Calculated properties

Calculations on a neutral Sc vacancy in wolframite-type ScTaO4 (24-atom cell) with DFT-LDA yield a total spin moment per cell of 3 Bohr magnetons and a maximum local spin moment of 0.807 Bohr magnetons.

With GGA-PBEsol, we obtain for the PtCu2 (11-20) surface [P-3m1, trigonal] (6.7 Å film) (remark: doubtful: it includes the strain energy of another functional's geometry) a surface energy σ of 2.10 J/m2.